Calculated properties

Task: estimate the LDA result for SnSi4C3Ge2 (P3m1).
Answer: density of states within about 0.4 eV of the Fermi energy 0.149 states/eV per atom

Task: estimate the revTPSS result for a Zn dopant on a Mg site in Ni4MgSb (F-43m) (1/4 substitution).
Answer: density of states within about 0.4 eV of the Fermi energy 0.979 states/eV per atom

Q: What does HSE06 give for a (110) thin film of Sn2In3Au3 (~10 Å slab cut parallel to the {110} planes of the tetragonal parent structure)?
A: The work function φ is 4.3 eV.

Task: estimate the PBEsol+DMFT result for the (010) wurtzite-derived zinc titanium nitride surface (6.5 Å thick).
Answer: maximum dynamically screened moment of a d shell in the paramagnetic state 0.015 Bohr magnetons and maximum short-time (τ = 0) d-shell moment 1.357 Bohr magnetons

Q: What does PBEsol give for a neutral Mn vacancy (site 3 of 3) in BaMnO3 (barium manganite) (R3m) (supercell size: 30 atoms)?
A: The total spin magnetic moment of the cell is 5 Bohr magnetons and the largest local spin magnetic moment μ_spin is 2.285 Bohr magnetons.

Task: estimate the PBEsol+DMFT result for a Ga dopant on a Sn site in SnMnFe2N (P4/mmm) (doped with 25% gallium).
Answer: maximum dynamically screened moment of a d shell in the paramagnetic state 1.480 Bohr magnetons and maximum short-time (τ = 0) d-shell moment 2.396 Bohr magnetons

Q: What does r²SCAN give for an Y dopant on a Sc site in Co2TiSc (P4/mmm) (1/8 substitution) (remark: doubtful)?
A: The density of states within about 0.4 eV of the Fermi energy is 0.408 states/eV per atom, the spin polarization near the Fermi level is 55.02 %, the total spin magnetic moment of the cell is 9.094 Bohr magnetons and the largest local spin magnetic moment μ_spin is 1.262 Bohr magnetons.

Q: What does PBEsol give for a Pd dopant on a Sn site in δ-SnAu (doped with 6.25% palladium)?
A: The density of states within about 0.4 eV of the Fermi energy is 0.368 states/eV per atom.

Measurements on CaTiO3 (Pnma) find a band gap of 3.4 eV.
Task: estimate the PBE0 result for CaTiO3 (calcium titanate) (Imma).
Answer: computed largest Eg near the Fermi energy 4.508 eV and computed HOMO-LUMO energy gap ΔEHL 4.508 eV

Q: What does HSE06 give for the (100) VTiNb2O8 surface (Imm2) (10.0 Å thick) (remark: doubtful: a label or description may not fit the structure that was computed)?
A: The largest local spin magnetic moment μ_spin is 2.093 Bohr magnetons.

Q: What does vdW-DF3-opt1 give for Sn2InAu8 (C2/m)?
A: The computed band gap Eg is 0.0 eV.

Task: estimate the HSE06 result for a neutral Zr interstitial in Zr4Ag (I4/mmm) (25-atom cell).
Answer: density of states within about 0.4 eV of the Fermi energy 0.799 states/eV per atom

Q: What does r2SCAN+D3(BJ)-ATM give for a 2D form of AgBrCl?
A: The density of states within about 0.4 eV of the Fermi energy is 0.773 states/eV per atom.

Task: estimate the r2SCAN+D3(BJ) result for a Zn dopant on an As site (site 3 of 4) in AsS2 (P21) (1/8 substitution).
Answer: total spin magnetic moment of the cell 1 Bohr magnetons and largest local spin magnetic moment μ_spin 0.227 Bohr magnetons

Q: What does mTASK give for neutral antisite Au on the Te sublattice in AuLa2LiO2Te2 (P-4m2) (supercell size: 32 atoms) (remark: doubtful)?
A: The total spin magnetic moment of the cell is 0.333 Bohr magnetons and the largest local spin magnetic moment μ_spin is 0.025 Bohr magnetons.

Q: What does HSE06 give for the (101) surface of Ti6C2N (P42/mnm) (8.7 Å film)?
A: The work function φ is 3.3 eV.

Task: estimate the rev-vdW-DF2 result for Al15AgNi2Ti3 (Cm) (remark: doubtful: it includes the strain energy of another functional's geometry).
Answer: mixing energy relative to TiNiAl5 and TiAgAl5 in the R3m structure 9.482 meV per atom

Task: estimate the SCAN+rVV10 result for a neutral Zr vacancy (site 1 of 2) in ZrO2 (zirconia) (C2/m) (supercell size: 36 atoms).
Answer: total spin magnetic moment of the cell 2 Bohr magnetons and largest local spin magnetic moment μ_spin 0.719 Bohr magnetons

Q: What does r2SCAN+SOC give for the (110) SnInAu2Ba surface (P4/nmm) (9.8 Å thick) (remark: doubtful: it includes the strain energy of another functional's geometry)?
A: The surface formation energy is 0.6 J m⁻².

Q: What does MACE-MPA-0 (machine-learned potential) give for a Rh dopant on a Sb site in Cu3SbSe4 (I-42m) (1/4 substitution)?
A: The ΔE_sub is 0.6 eV.

Task: estimate the rMS-RPBEl result for S substituting for C in V3C (Cmcm) (1 in 6).
Answer: density of states within about 0.4 eV of the Fermi energy 0.515 states/eV per atom

Q: What does r2SCAN+D3(BJ)-ATM give for the (110) RuWGe2 surface (Fm-3m) (4.3 Å thick)?
A: The surface formation energy is 1.1 J m⁻².

Q: What does N12-SX give for the (010) CdMg2Se3 surface (Cc) (12.7 Å thick) (remark: doubtful: it includes the strain energy of another functional's geometry)?
A: The surface formation energy is 0.4 J m⁻².

Q: What does HSE06 give for Nb substituting for U in Cs2UO4 (I4/mmm) (1 in 5)?
A: The total spin magnetic moment of the cell is 1 Bohr magnetons.